{"compound": "WMg₃N₄", "space_group": "Pmn2₁, No. 31", "method": "LDA", "TDDFT reflectance at 58.4 nm [%]": 4.47, "TDDFT reflectance at 30.4 nm [%]": 0.15, "TD-DFT optical penetration depth δ_p at λ = 58.4 nm [nm]": 16.0, "TD-DFT optical penetration depth δ_p at λ = 30.4 nm [nm]": 42.5}